reaction Co(Me-amd)2* → Co(CH3NC(CH3)NCH2)(Me-amd)* + H* on Co/Si-terminated CoSi(100), Me-amd: N,N'-dimethylacetamidinate; rev-vdW-DF2 (remark: the barrier may be too low, as DFT didn't follow the whole path); breaking C-H bond distance at the TS: 1.59 angstrom; ν‡ (magnitude of the imaginary frequency, fixed slab): 827 cm^-1; q_ads(TS), net Bader charge: -1.25 e; zero-point energy contribution to the forward activation barrier: -0.14 eV
one Ca atom on free-standing pristine hexagonal bilayer SiO2, where it lands; r2SCAN+rVV10; Ca Bader charge: 0.82 e; Hirshfeld-partitioned spin magnetization on Ca: 0.25 μB; net spin magnetization: 0 μB; shortest Ca-O distance: 2.63 angstrom; shortest Ca-Si distance: 3.29 angstrom
4H-silicon carbide, Li-for-Si substitution, polytype 4H, cubic (k) Si site, charge state -3, N_def = 1E20 cm^-3, direction-averaged, carrier scattering of phonons omitted; PBEsol (partly with r2SCAN force constants) + T-matrix and Boltzmann transport (remark: the same calculation in r2SCAN missed its lab check on dopants that give free carriers; the defect's scattering is probably a little low); k_L (T = 200 K): 463 W/(m K); k_L (T = 400 K): 187 W/(m K); k_L (T = 600 K): 121 W/(m K)
third transition state in the aqueous cleavage of the Si-Si bond of Si(SiH3)F2-SiH3 (a cluster model of silicon) by OH⁻, 3 further explicit waters, etchant at 1 mol/L, associative path; at this point: 2 H transfers; B3LYP-D4/C-PCM; Si–Si_LG distance (LG: leaving group): 4.150 angstrom; absolute value of the imaginary frequency: 1185 cm^-1
bond-cleaving attack of water, assisted by H3PO4, on the Si–N bond of the SiON cluster model Si(OSiH3)(NH2)2-NHSiH3 in the aqueous phase, explicit solvation by 3 further H2O, 1 mol dm⁻³ etchant, by an associative mechanism; r2SCAN-D4/SMD//B3LYP-D4 (remark: this method missed its lab check; the change with temperature is unreliable; probably overstates the barrier, as another protonated group would leave first; ωB97M-V's Si-N barriers are far below those from measured etch rates); lg(k/s⁻¹) per bond from Eyring theory at 80 °C and c(etchant) = 1 mol/L: 0.3; lg(k/s⁻¹) per bond from Eyring theory at 160 °C and c(etchant) = 1 mol/L: 2.8
atomic O adsorbed on α-cristobalite SiO2(101) with 4.9 NH2 per nm², coverage 0.61 per nm²; HSE06-D3//r2SCAN+rVV10 (remark: not checked against measurements; the surface is metastable, as it has a lower form; at best metastable, as a reacted form is lower in r2SCAN+rVV10); adsorption energy (negative if bound): -1.94 eV; adsorption energy referenced to half a gas-phase O2 molecule: 0.77 eV
orthorhombic sodium thallide (No. 63), r2SCAN-relaxed structure, c < b < a; r2SCAN + SOC; ρ₀λ product along a (constant mean free path approximation): 48.4 ×10⁻¹⁶ Ω m²; (ρ₀λ)_b, constant mean free path: 21.1 ×10⁻¹⁶ Ω m²; ρ₀λ product along c (constant mean free path approximation): 21.3 ×10⁻¹⁶ Ω m²; constant-mean-free-path ρλ (harmonic mean over the three principal axes): 26.1 ×10⁻¹⁶ Ω m²
gas-phase reaction Co(MeCp)2 + HF → Co(MeCp)F + MeCpH; transition-state theory on ωB97M(2)//PBE0-D3(BJ) (remark: not checked against measurements; the saddle lies below the separated products; far from the other functionals; a ground state's spin is unsure; the products need a change of spin; the barrier from the reactants' complex may be much higher); common logarithm of the pseudo-unimolecular rate constant in s⁻¹ at 200 °C with the co-reactant at 100 Pa: -12.7; common logarithm of the pseudo-unimolecular rate constant in s⁻¹ at 300 °C with the co-reactant at 100 Pa: -9.9; common logarithm of the pseudo-unimolecular rate constant in s⁻¹ at 400 °C with the co-reactant at 100 Pa: -8.0